Compound  Symmetry  System  Method  Result
Sn2GeSi  P3m1  Bi substituting for Sn (next to 4 Sn), 25% Bi  DFT-r2SCAN  a 4.245 Å; unit cell dimension c 14.94 Å; mean dopant–neighbour distance over the 4 closest atoms 2.963 Å; per-atom volume change ΔV/V0 4.316 %
Ge11Si  P1, No. 1  -  DFT-PBE  a 4.054 Å; unit cell dimension b 7.045 Å; unit cell dimension c 10.71 Å
ordered Sn0.5Si0.5O2  Cmmm, No. 65  -  DFT-PBEsol  a 6.276 Å; unit cell dimension b 6.438 Å; unit cell dimension c 2.956 Å; ρ_calc 5.862 g/cm^3; average nearest-neighbour interatomic distance 1.839 Å; average distance d_avg from Sn to the 6 nearest atoms 2.040 Å
Sc2InN3  P-3m1  O substituting for N (next to 3 In and 3 Sc), 1 in 12  DFT-PBE  a 3.246 Å; unit cell dimension c 7.909 Å; mean dopant–neighbour distance over the 6 closest atoms 2.346 Å; per-atom volume change ΔV/V0 -0.024 %